## AsO2, Br substituting for O (site 1 of 3) in a sheet, 1 in 16
optPBE-vdW results
net spin moment of the cell: 1 μB
largest spin moment on one atom: 0.366 μB

## monoclinic TiVSi4 in C2/m
DFT (PBEsol) results
formation energy: -0.53 eV/atom

## orthorhombic PdCuGaO4 in Imma, Ga_Cu^{0}, 28-atom cell
vdW-DF results
net spin moment of the cell: 0.081 μB
largest spin moment on one atom: 0.013 μB

## monoclinic CsKPb2Bi2 in Cm, As_Bi, 1 in 12
HSEsol results
density of states within about 0.4 eV of the Fermi level: 0.076 states/eV per atom

## triclinic Bi6Se4S2Te3 in P-1
r2SCAN+D3(BJ) results
electron effective mass: 0.16 m_e

## monoclinic VP4 (vanadium tetraphosphide) in C2/c, (001) face, 8.1 Å film
MS1 results
density of states within about 0.2 eV of the Fermi level: 0.521 states/eV per atom

## InGa2P3 in P-4m2, neutral In vacancy, 24-atom cell
r2SCAN+D4 results
remark: doubtful: the moment doesn't fit the electron count, so bands are partly filled on this k-mesh
net spin moment of the cell: 1.274 μB
largest spin moment on one atom: 0.192 μB

## trigonal RaCa2As2(11-20) surface in P-3m1, 7.3 Å film
HISS results
remark: doubtful: it includes the strain energy of another functional's geometry
surface energy: 0.75 J/m2

## monoclinic WNbPt2 in C2/m
v2-sregTM results
density of states within about 0.4 eV of the Fermi level: 0.676 states/eV per atom

## rhombohedral Sc2VAlO6 in R3, N_O (site 2 of 2), 4.17% N
r2SCAN-L results
net spin moment of the cell: 7 μB
largest spin moment on one atom: 1.763 μB

## FeCu8 in I4/mmm, (110) surface, 10.7 Å film
r2SCAN meta-GGA results
remark: not the ground state
magnetic moment: 0.35 μB/atom

## tetragonal BaMgAg2In(100) surface in I-4m2, 6.8 Å film
HISS results
remark: doubtful
density of states within about 0.2 eV of the Fermi level: 0.356 states/eV per atom

## tetragonal Fe3AlSi2(110) surface in P4/mmm, 3.9 Å film
DFT (PBEsol) results
density of states within about 0.2 eV of the Fermi level: 1.114 states/eV per atom
spin polarisation near the Fermi level: -62.96 %
largest spin moment on one atom: 1.694 μB

## tetragonal K3ZnF6 in I4/m, Li_i^{0}, 30-atom cell
r2SCAN meta-GGA results
largest shift of a host atom: 0.859 Å

## tetragonal Hg2ZnSTe2(100) surface in I-4m2, 6.5 Å film
DFT (PBEsol) results
ionization potential: 5.00 eV

## Fe2Co3Pd3 in P-4m2, neutral Co vacancy (next to 2 Co, 4 Fe and 6 Pd), 32-atom cell, from the pure elements
r2SCAN meta-GGA results
formation energy: 1.46 eV